Simulation summary

Calculations on an O atom (of a hydroxyl; neighbours In at 2.16 Å (which has 5 O), In at 2.24 Å (6 O), In at 2.30 Å (6 O); H at 1.020 Å; 1.02 Å from the defect) at interstitial H (charge +1; as a hydroxyl; nearest metals In at 2.3 Å, In at 2.6 Å, In at 2.7 Å, In at 2.7 Å and Ga at 3.0 Å) in amorphous 2:2:1 indium-gallium-zinc oxide (spectral broadening 1 eV, measured ZnO peak used as the energy calibration standard) with LAK with a full core hole on r2SCAN geometries (remark: such values missed their lab check; a learned potential made the glass; includes a lasting rearrangement of the glass) yield an onset of the O K-edge absorption (where the cross-section reaches 0.25 Mb) of 533.14 eV, a centroid of the O K-edge absorption (over 528 to 548 eV) of 539.40 eV, a peak energy of the O K-edge absorption (1st of 3 peaks) of 534.7 eV, a peak energy of the O K-edge absorption (2nd of 3 peaks) of 539.9 eV and a peak energy of the O K-edge absorption (3rd of 3 peaks) of 545.5 eV. Calculations on the reaction O-H* + SiCl4 → O-SiCl3* + HCl (first ligand exchange) on chlorinated alpha-Al₂O₃(0001), terminal Cl at 5.1 per nm² and bridging OH at 5.1 per nm² (calculated in a cell of 1.37 square nanometers) with r2SCAN+rVV10 yield a highest occupied level of the slab (before the step, relative to vacuum) of -8.76 eV, a lowest unoccupied level of the slab (before the step, relative to vacuum) of -2.81 eV, a highest occupied level of the slab (after the step, with any gaseous product gone, relative to vacuum) of -8.04 eV and a lowest unoccupied level of the slab (after the step, with any gaseous product gone, relative to vacuum) of -3.37 eV. Calculations on monolayer CuInP₂Se₆ with a CuInP₂S₆-type structure (at +4% biaxial strain, uniform polarization reversal at fixed lattice, starting with the dipole pointing up, s is the path length over all atoms) with r2SCAN+rVV10 (remark: not checked against measurements) yield a height of the mobile cation above the layer's middle at s = 0.39 Å of 1.06 Å, a height of the mobile cation above the layer's middle at s = 0.76 Å of 0.78 Å, a height of the mobile cation above the layer's middle at s = 1.28 Å of 0.45 Å, a height of the mobile cation above the layer's middle at s = 1.63 Å of 0.32 Å, a height of the mobile cation above the layer's middle at s = 2.07 Å of 0.17 Å and a height of the mobile cation above the layer's middle at s = 2.48 Å of 0.00 Å. Calculations on the elementary step Si₂Cl₆* → SiCl₂SiCl₃* + Cl* on the Co/Si-terminated CoSi(100) surface precovered by 2.6 acac nm⁻² (1.56 nm² cell, acac: acetylacetonate) with harmonic transition-state theory on RPBE//rev-vdW-DF2 (remark: getting through the layer probably has a higher barrier; may be too fast, as any rise to the separated fragments isn't counted; the reactant is unbound in this method, so this means little) yield a log10 of the forward rate constant in s⁻¹ (200 °C) of -11.8, a log10 of the forward rate constant in s⁻¹ (300 °C) of -7.7 and a log10 of the forward rate constant in s⁻¹ (400 °C) of -4.9. Calculations on MoOBr(ads) → MoO(ads) + Br(ads) on tetragonal MoSi₂(110) (Mo/Si termination) with harmonic transition-state theory on rev-vdW-DF2 (remark: this method missed its lab check on barriers) yield a log10 of the forward rate constant in s⁻¹ (200 °C) of -6.0, a log10 of the forward rate constant in s⁻¹ (300 °C) of -2.8, a log10 of the forward rate constant in s⁻¹ (400 °C) of -0.5 and a log10 of the backward rate constant in s⁻¹ (300 °C, per site at unit coverages) of 7.6. With RPBE, we obtain for cubic NZr (Fm3̄m) (pure shear stress on the (111) plane in the [11̄0] direction) a true shear stress (at 1.4% shear strain) of 2.17 GPa, a true shear stress (at 3.5% shear strain) of 5.43 GPa, a true shear stress (at 7% shear strain) of 10.9 GPa, a true shear stress (at 10.5% shear strain) of 15.9 GPa, a true shear stress (at 14% shear strain) of 20.1 GPa and a true shear stress (at 17.5% shear strain) of 23.2 GPa. Calculations on an ordered monolayer of the carboxylic acid C19H38O2 (R-COOH → RCOO* + H*, R = octadecyl, H* on a surface anion) on bare wurtzite ZnO(10-10) (3.98 molecules per nm², 2 per cell) with rev-vdW-DF2 (remark: not checked against measurements) yield a reaction energy per molecule (from the uncoated surface and the gas, negative if favourable) of -3.51 eV and a reaction energy per area (from the uncoated surface and the gas, negative if favourable) of -14.0 eV/nm². Calculations on Si–Si bond rupture in aqueous medium with F⁻ as the etching species (silicon represented by the cluster SiF₃–Si(OH)₃) (explicit solvation by 3 further H2O, 1 mol dm⁻³ etchant, associative mechanism as an alternative to the lowest route found) with LC-ωPBE-D3(BJ)/SMD//B3LYP-D4 (remark: this method missed its lab check; rough, as a constrained structure stands in for a saddle) yield a Gibbs energy barrier at 25 °C (largest rise from the reactants or any minimum reached first) of 118.6 kJ/mol. Calculations on a Si dangling bond (backed by three C) with added Br near the interface of nitrided SiO2 on the polar faces of 4H-SiC (0.7 Å into 4H-SiC from interface 1, Si face (0001) of 4H-SiC against nitrided SiO₂) with DFT-r2SCAN (remark: one site in one model; shallow levels aren't counted; a lower structure may be missing; its depth differs with its charge) yield a stable charge across the gap of 4H-SiC of 0.00 e. Calculations on a free-standing (100) film of 6 cation layers cut from β (C2/m) Ga2O3 (indexed on a 12.2 × 3.0 × 5.8 Å cell, 2×1 cell, bare, doped with 2 Zn for Ga and 1 O vacancy per 35 Å² cell, dopants in the second cation layer) with r2SCAN+rVV10 (remark: not checked against measurements; the k-mesh can miss a band edge) yield an ionisation energy (face near the dopants) of 7.13 eV, an ionisation energy (far face) of 7.22 eV, an electron affinity (face near the dopants) of 4.59 eV, an electron affinity (far face) of 4.68 eV and a computed band gap (counting any surface states) of 2.5 eV. With DFT-r2SCAN, we obtain for an O vacancy near the interface of Hf0.5Zr0.5O2/SiO2 on Si(001) (0.6 Å into the amorphous SiO2 from interface 2, the first interface of SiO2 with Hf0.5Zr0.5O2, at a site bonded to 2 Si, Fermi level at the VBM of Si, against O2 molecules) (remark: one site in one model; the carrier is trapped on other atoms nearby; not converged with the cell's size; not checked against measurements) a formation energy (charge +1) of 7.24 eV. Calculations on 1H-MoSe₂ monolayer, free-standing, with one top-side Se point vacancy and one Cd atom with HSE06+rVV10 on r2SCAN+rVV10 geometries (remark: not checked against measurements) yield a barrier to pass through the sheet from where it lands (from above) of 4.90 eV and a barrier to pass through the sheet from where it lands (from below) of 3.80 eV. Calculations on cubic Al₂Au (Fm3̄m) (CaF2-type, under pure shear stress on (111) along [112̄]) with DFT-r2SCAN yield a distance between the Al-Al neighbours that the load stretches most (at 0% shear strain) of 3.003 Å, a distance between the Al-Al neighbours that the load stretches most (at 1.4% shear strain) of 3.019 Å, a distance between the Al-Al neighbours that the load stretches most (at 3.5% shear strain) of 3.045 Å, a distance between the Al-Al neighbours that the load stretches most (at 7% shear strain) of 3.096 Å, a distance between the Al-Al neighbours that the load stretches most (at 10.5% shear strain) of 3.148 Å and a distance between the Al-Al neighbours that the load stretches most (at 14% shear strain) of 3.209 Å. Calculations on Y on Hf's site next to Y on Zr's site in HfZrO4 (Pc) (polar orthorhombic phase, Hf and Zr in alternate (001) planes, charge -1, spin 1/2, about C1 symmetry, nucleus: O with 2 Hf at 2.12 to 2.16 Å, 1 O at 2.36 Å and 1 Y at 2.38 Å, with the most spin) with DFT-HSE06 (remark: this charge is never the stable one) yield an isotropic ¹⁷O hyperfine coupling a of -50.7 MHz, an axial ¹⁷O hyperfine coupling b (A∥ = a + 2b) of -103 MHz, a quadrupole coupling eQVzz/h of ¹⁷O of -11.3 MHz, a field-gradient asymmetry η of 0.14, a net spin on the atom (in its Voronoi cell) of 0.665 electrons and a net s spin on the atom (in its PAW sphere) of 0.011 electrons. Calculations on the band of the antisymmetric stretch of H bonded to two B (the higher in wavenumber of 2 such; one mode per cell) at the reacting site after the step Si-H* + B2H6 → Si-B2H5* + H2 on Si(100)-(2×1)-H phase with all dimers doubly occupied as H–Si–Si–H (cell covering 1.2 square nanometres) with rev-vdW-DF2 (remark: not checked against measurements; the product may have lower forms) yield an infrared intensity (per cell, field normal to the surface) of 0.1 km/mol. Calculations on In_Nb at the 1/2⟨111⟩ screw dislocation in cubic Nb (Im3̄m) (slip vector 1/2⟨111⟩, line sense along ⟨111⟩, one defect per 8.5 Å of dislocation length) with r2SCAN on PBEsol geometries (remark: this method missed its lab check in other metals; only the best place tried, as it's hardly bound or is repelled) yield a binding energy to the dislocation (positive if they attract) of -0.09 eV. With TASK on r2SCAN geometries, we obtain for Zn2SnO4 (P4122) with Mo on 25% of the Sn sites (3.1×10²¹ cm⁻³) (periodic array of neutral dopants, at the undoped r2SCAN lattice, no spin-orbit coupling) (remark: not checked against measurements) a shift on doping of the lowest level into which the valence band edge splits (majority spin) of -0.205 eV, a spectral weight of the lowest level into which the valence band edge splits (majority spin) of 20 %, a shift on doping of the second-lowest level into which the valence band edge splits (majority spin) of 0.024 eV and a spectral weight of the second-lowest level into which the valence band edge splits (majority spin) of 72 %. Calculations on F-43m 3C-SiC with 1.56% S occupancy of the Si site (7.6×10²⁰ cm⁻³) (periodically repeated neutral impurity with -43m point symmetry, at the pure host's r2SCAN lattice constants, SOC not included) with LAK on r2SCAN geometries (remark: the same calculation in HSE06 missed its lab check; another form is close in energy, and other methods may prefer it) yield a computed change in the band gap on doping (between the host-like band edges) of -0.107 eV. Calculations on CH2 adsorbed on Mo(110) precovered with 8.9 Cl per nm² (1.12 nm² cell) with rev-vdW-DF2 (remark: this method missed its lab check on clean surfaces; the layer rearranges into a higher form than its reference, and a lower one may exist) yield a formation energy (against CH4(g) and H2(g)) of 1.24 eV and a change in adsorption energy from the clean surface (positive if weaker) of 0.99 eV. With PBEsol on HSE06 geometries, we obtain for the Hf-Y pair (Hf_Zr–Y_Zr) in monoclinic O₂Zr (charge +1, spin 1, about C1 symmetry, nucleus: Y with 7 O at 2.17 to 2.37 Å, part of the defect, 2.37 Å from the atom with the most spin) (remark: the isotropic part lacks core polarization) an isotropic ⁸⁹Y hyperfine coupling a of 2.21 MHz and an axial ⁸⁹Y hyperfine coupling b (A∥ = a + 2b) of -0.21 MHz. With LAK on r2SCAN geometries, we obtain for a Ga atom (neighbours O at 1.79, 1.89 and 1.91 Å; nearest metal Zn at 2.69 Å; 1.82 Å from the defect) with the most spin in its sphere at an O vacancy holding one H (charge 0; as H on metal; the missing O was bonded to 1 In, 1 Ga and 2 Zn; nearest metals Ga at 1.8 Å, Zn at 1.9 Å, Zn at 2.2 Å, In at 2.4 Å and Zn at 3.4 Å) in melt-quenched amorphous InGaZnO₄ (quench rate 270 K/ps) (remark: a learned potential made the glass; it may ionize in a larger cell; this form is never the stable one in HSE06) a net s spin on the atom (in its PAW sphere) of 0.069 electrons, a net p spin on the atom (in its PAW sphere) of 0.072 electrons and a net d spin on the atom (in its PAW sphere) of 0.010 electrons. Calculations on an In atom (bonded to 5 O; 3.91 Å from the defect) at an O vacancy (charge 0; the missing O was bonded to 2 In and 2 Zn; nearest metals Zn at 1.6 Å, Zn at 1.7 Å, In at 2.0 Å, In at 2.3 Å and Ga at 3.3 Å) in amorphous 5:1:3 indium-gallium-zinc oxide with HSE06 on r2SCAN geometries (remark: such values missed their lab check, which had only other elements; a learned potential made the glass; the structure isn't a minimum in HSE06) yield a quadrupole coupling C_Q of ¹¹⁵In of 248 MHz. With DFT-HSE06, we obtain for Er on In's site in wurtzite InN (P63mc) a distance from the Er atom to its nearest neighbour, N (charge 0) of 2.22 Å and a displacement of the Er atom from the lattice site (charge 0) of 0.02 Å. Calculations on interstitial Br in CuAu-I ordered InGaAs2 (P-4m2) (an ordered alloy, in the lowest form on its migration path) with DFT-r2SCAN (remark: a rival form or path lies close; not checked against measurements) yield a lowest principal value of the elastic dipole (positive if it expands the crystal) (charge +1, Fermi level at the valence band top) of 6.8 eV, a middle principal value of the elastic dipole (positive if it expands the crystal) (charge +1, Fermi level at the valence band top) of 7.1 eV and a highest principal value of the elastic dipole (positive if it expands the crystal) (charge +1, Fermi level at the valence band top) of 23.0 eV. Calculations on the ligand transfer Cl* + H(Me2amd) → Me2amd* + HCl (Me2amd = N,N'-dimethylacetamidinate), which hands Me2amd to a top Hf atom (originally bonded to 4 O and 3 Cl) on m-HfO₂(1̄11) chlorinated to 9.2 Cl per nm² (simulation cell with a 1.31 nm² cross-section parallel to the surface) with HSE06-D3(BJ)//r2SCAN+rVV10 (remark: not checked against measurements; includes the strain of a crowded layer) yield an adsorption energy before reaction (negative if bound) of -0.56 eV and a reaction energy (from the separated reactants to the separated products, in the surface's lowest form found) of 0.99 eV. Calculations on O interstitial in amorphous Ga-Zn-O (Ga:Zn = 5:1) (mean of the values at the individual sites) with HISS (remark: a learned potential made the glass; not checked against measurements; it may sooner change its charge at most sites; a lower hop is often missed) yield a lowest single-hop barrier (charge 0, the O-O bond passes to another pair of O) of 1.74 eV. Calculations on an O atom (bonded to 1 In and 2 Ga; 3.33 Å from the defect) at an O vacancy holding one H (charge +1; as H on metal; the missing O was bonded to 1 In and 2 Ga; nearest metals Ga at 1.9 Å, In at 2.3 Å, Ga at 2.5 Å, Ga at 2.8 Å and Ga at 3.5 Å) in amorphous oxide of In and Ga in the atomic ratio 1:2 with LAK on r2SCAN geometries (remark: such values missed their lab check; a learned potential made the glass; the sign means little, as η is near 1) yield a quadrupole coupling C_Q of ¹⁷O of -1.96 MHz. With DFT-r2SCAN, we obtain for an In atom (bonded to 5 O; 2.65 Å from the defect) at interstitial H (charge +1; as a hydroxyl; nearest metals Ga at 2.4 Å, Ga at 2.5 Å, In at 2.7 Å, Ga at 2.9 Å and Ga at 3.0 Å) in amorphous In-Ga-Zn oxide (In:Ga:Zn = 2:3:1) (remark: not checked against measurements; a learned potential made the glass; without the cell's charged background, about 0.2 eV higher per unit of positive charge; with the core hole its sign may differ) an initial-state In 1s binding-energy shift (relative to its element's mean in the defect-free film) of 0.40 eV and an initial-state In 1s binding-energy shift (relative to the same atom without the defect) of 0.12 eV. With HSE06 on r2SCAN geometries, we obtain for a Ga atom (with a share of the trapped electrons; neighbours O at 1.91, 1.99 and 2.03 Å; H at 1.72 Å; nearest metal In at 2.75 Å; 1.72 Å from the defect) at an O vacancy holding one H (charge -1; as H on metal; the missing O was bonded to 1 In and 2 Ga; nearest metals In at 1.9 Å, Ga at 2.0 Å, Ga at 2.8 Å, Ga at 3.5 Å and Ga at 3.6 Å) in amorphous oxide of In and Ga in the atomic ratio 1:5 (remark: such values missed their lab check; a learned potential made the glass; it may ionize in a larger cell; metals trap two of the electrons, and in HSE06 such forms are almost never as stable as charge +1) a quadrupole coupling C_Q of ⁷¹Ga of 16.2 MHz and a field-gradient asymmetry η of 0.64. With ωB97M-V/SMD//B3LYP-D4, we obtain for the aqueous cleavage of the Ti-O bond of Ti(OSiH₃)₂(OH)-OSiH₃ (a cluster model of a silicate of Ti) by water (hydrolysis in pure water, 3 additional explicit water molecules) (remark: this method missed its lab check; includes the metal's uptake of water; the metal may hold too few waters; forms with a further bridge, which can be much lower, were left out) a Gibbs energy of the reactant complex relative to the separated reactants (25 °C) of 19.7 kJ/mol, a Gibbs energy of the transition state relative to the separated reactants (Ti-O breaks, 25 °C) of 50.2 kJ/mol and a Gibbs energy of the product complex relative to the separated reactants (25 °C) of 29.4 kJ/mol. Calculations on the gas-phase dissociative ionization e⁻ + Mo(NtBu)(NH2) → Mo(NtBu)⁺ + NH2 + 2 e⁻ with CCSD(T)//ωB97X-D3(BJ) (remark: not checked against measurements) yield a thermochemical threshold energy at 0 K of 9.97 eV. Calculations on the band of the Mo-O stretch of O bonded to Mo and Si (mixed with the Si-O stretch of O bonded to Mo and Si; one mode per cell) at the reacting site after the step O-MoCl4* + SiH4 → O-MoHCl3* + SiH3Cl (earlier: MoCl5 binds at O-H and loses Cl as HCl) on hydroxylated α-cristobalite SiO₂(101) (single silanols, 4.9 OH/nm²) (cell covering 1.6 square nanometres) with rev-vdW-DF2 (remark: the product may have lower forms) yield a mean length of the stretching bonds of 1.796 Å.